{"compound": "WReTe4 (tungsten rhenium telluride)", "space_group": "P-6m2, no. 187", "method": "DFT-LDA", "magnetic moment per atom [μ_B/atom]": 0.03}